| crystal | symmetry | case | theory | remark | result |
|---|---|---|---|---|---|
| Cs4Mg3H10 | Cmce | Sc on Mg's site, site 8f at 0 0.12 0.84, in equilibrium with the phases into which the crystal would decompose | r2SCAN with HSE06 band edges | further charges may be stable | defect formation enthalpy with the Fermi energy at midgap 0.37 eV |
| CaZn2 | P63/mmc | dilute limit of In doping | r2SCAN | it replaces Zn; with a chemical potential of -0.34 eV for the replaced atom | ΔH_sol (elemental solute reference) -0.70 eV |
| BiAl2Se4 | P4/nnc | N_{Se} | HSE06 | - | (+1/-1) transition level above the valence band 0.67 eV; (+1/-1) transition level below the conduction band 2.35 eV |
| Ba4Ti3O10 | Fmm2 | F on O's site, site 8c at 0 0.2 0.52 | r2SCAN with HSE06 band edges | - | 0–0 transition energy for hole capture starting from charge state 0 3.37 eV; lattice reorganization energy λ (h⁺ capture, initial q = 0) 0.45 eV; average phonon energy ⟨ħω⟩ for hole trapping at a defect of charge 0 56 meV; lower limit on the Huang–Rhys factor for hole capture by a center of charge 0 8.2; classical hole capture barrier from the configuration coordinate diagram (initial charge 0) 4.68 eV; luminescence peak if a centre of charge 0 captures a hole radiatively 2.91 eV |
| Zn2TeS | Cm | F_{S}, 2a (0.92, 0, 0.28), allowed μ_i giving the lowest defect ΔH_f | r2SCAN with HSE06 band edges | - | formation energy at the VBM for charge state +1 0.16 eV; formation energy at the VBM for charge state 0 1.83 eV; formation energy at the VBM for charge state -1 2.77 eV |
| Co2Fe0.75Ta0.25Ga | Fm-3m | random alloy | r2SCAN | - | mixing energy 20.9 meV/atom; solid-solution interaction parameter W 0.445 eV per shared site; net magnetic spin moment μ_spin 1.07 μB per atom; volumetric mass density 9.65 g/cm³; relative volume deviation from Vegard's law 0.4 % |
| Cu2CdGeTe4 | I-42m | - | r2SCAN+rVV10 | - | shortest Cu–Te bond length 2.56 angstrom; shortest Ge–Te bond length 2.63 angstrom; shortest Cd–Te bond length 2.82 angstrom |
| FeB-type TiB | - | V_{Ti}^{×}, Ti-rich conditions | r2SCAN | - | formation energy 5.08 eV |
| HfTi7N8 | Fm-3m | V_{Hf}^{×}, Hf-rich conditions | r2SCAN | - | formation energy 2.57 eV |
| Cu2GaAlTe4 | I-4 | (110) surface, top layer CuAlTe2, then CuGaTe2, from the bulk band edges | r2SCAN+rVV10 | - | CBM depth below vacuum 3.94 eV |
| Pd8Te | I4/mmm | dilute limit of Cu doping | r2SCAN | it replaces Te; with a chemical potential of -1.25 eV for the replaced atom | ΔH_sol (elemental solute reference) -0.29 eV |
| GaAl7O12 | R-3 | (01-12) surface, top layer a half-occupied layer of O, then 4 O and GaAl3 | r2SCAN | - | offset of occupied surface levels above the VB edge 2.10 eV; empty surface state depth below E_C 1.30 eV; isotropic part of the surface stress tensor (positive for tension) 2.1 N/m |
| Ba5Ag2 | C2/c | (100) surface, top layer Ba, then Ag | r2SCAN | - | isotropic part of the surface stress tensor (positive for tension) 0.1 N/m |
| wurtzite AlN | P63mc | Hf_{Al}–Hf_{Al} complex | HSE06 | - | (-1/-2) double acceptor level above the valence band 5.54 eV; (-1/-2) double acceptor level below the conduction band 0.06 eV |
| SrMg3TiN4 | I41/a | Sr vacancy, in the growth that favours it most | r2SCAN with HSE06 band edges | - | defect formation enthalpy with the Fermi energy at midgap 2.43 eV |
| Sr2FeMoO6 | I4/m | - | r2SCAN | - | shortest Mo–O bond length 1.94 angstrom; shortest Fe–O bond length 2.02 angstrom; shortest Sr–O bond length 2.63 angstrom |
| InAl7N8 | Cm | N_{In} | r2SCAN with HSE06 band edges | - | (+2/+1) double donor level above the valence band 1.22 eV; (+2/+1) double donor level below the conduction band 3.31 eV; (+1/0) donor level above the valence band 2.43 eV; (+1/0) donor level below the conduction band 2.10 eV; (0/-1) acceptor level above the valence band 2.61 eV; (0/-1) acceptor level below the conduction band 1.92 eV |
| Cu2ZnGeTe3S | Cm | Sb_{Ge} | r2SCAN+rVV10 with HSE06 band edges | further charges may be stable | 300 K emission peak width (FWHM) for capture of a VBM hole by the 0 charge state 0.16 eV |
| scheelite-type YVO4 | I41/a | Si_{V} | r2SCAN with HSE06 band edges | further charges may be stable | number of unpaired electrons in the +1 charge state 0.00; number of unpaired electrons in the 0 charge state 1; number of unpaired electrons in the -1 charge state 0.00 |
| LaAuSb2 | P4/nmm | (001) surface, ending in half a plane of Sb over La | r2SCAN+rVV10 | - | work function Φ 4.89 eV |
| Sr6CaHf(BO3)6 | R-3 | N on O's site, site 18f at 0.04 0.16 0.38 | r2SCAN with HSE06 band edges | - | emission linewidth at 300 K for electron capture by the 0 charge state 0.79 eV |
| B2AsP | I-42d | (101) surface, top layer a half-occupied layer of B, then As, from the bulk band edges | r2SCAN | - | CBM depth below vacuum 3.79 eV |
| Al4GeO8 | C2/m | (20-1) surface, top layer O, then Al, from the bulk band edges | HSE06 | - | CBM depth below vacuum 4.30 eV |
| CsHoCdTe3 | Cmcm | Cd_{Ho} | DD-RSH-CAM | further charges may be stable; 4f levels left out | (+1/-1) transition level above the valence band 0.45 eV; (+1/-1) transition level below the conduction band 2.10 eV |
| Cu3MnS4 | I-42m | (101) surface, top layer a half-occupied layer of Cu, then S, Cu, S and Mn | r2SCAN | - | work function Φ 5.81 eV |
| HgTeCl | C2/m | - | HSE06 | - | computed 1L band gap 2.08 eV |
| Ba2AlSbO6 | Fm-3m | (311) surface, top layer a half-occupied layer of Sb, then BaO3, from the bulk band edges | HSE06 | - | CBM depth below vacuum 2.85 eV |
| alpha-Si3N4 | P31c | interstitial Si | r2SCAN with HSE06 band edges | further charges may be stable | zero-phonon line energy E_ZPL for capture of an electron by the defect with charge +2 3.29 eV; relaxation energy for electron capture in charge state +2 0.80 eV; average vibrational quantum for electron capture by a centre of charge +2 70 meV; lower bound on the electron–phonon coupling strength (Huang–Rhys S) for electron capture at defect charge +2 11.3; classical activation energy for non-radiative electron capture by a centre of charge +2 1.95 eV; vertical emission energy for radiative electron capture by the +2 state 2.50 eV |
| CdGeAs0.5P1.5 | I-42d | statistically disordered mixed crystal | r2SCAN+rVV10 | - | cell volume per atom 22.9 Å3/atom |
| C3H6KO7P | P212121 | (001) surface, ending in H over half a plane of H, O (out of CO), H, C (out of CO), half a plane of H and CP, from the bulk band edges | HSE06 | - | valence band maximum below the vacuum level 6.92 eV |
| Ga2SbAs | I-42d | Sb_{Ga} | r2SCAN+rVV10 with HSE06 band edges | - | 0–0 transition energy for hole capture starting from charge state 0 0.68 eV; lattice reorganization energy λ (h⁺ capture, initial q = 0) 0.22 eV; average phonon energy ⟨ħω⟩ for hole trapping at a defect of charge 0 16 meV; lower limit on the Huang–Rhys factor for hole capture by a center of charge 0 13.7; classical hole capture barrier from the configuration coordinate diagram (initial charge 0) 0.25 eV; luminescence peak if a centre of charge 0 captures a hole radiatively 0.47 eV |
| Ca4Ni3(CN)2C | C2/m | (001) surface, top layer Ca, then N | r2SCAN | - | work function Φ 2.28 eV |